Computed values

We ran HSE06 on Ge₅P₄Pd₂Si [P1] and found that its average volume per atom is 18.3 Å3/atom.
We ran r²SCAN on the CrFeNbTa (110) surface [P4mm] (8.6 Å film) and found that its E_vac − E_F is 4.60 eV.
We ran LDA on the AlMgPt₂ (100) surface [I4/mmm] (10.2 Å film) and found that its E_vac − E_F is 4.70 eV.
We ran TASK on neutral barium on the gallium site (Ba_Ga) in Al₄Ba₂GaSi₃ [P4̄m2] (40-atom cell) and found that its N(E) within ~0.4 eV of E_F is 0.367 states/eV per atom.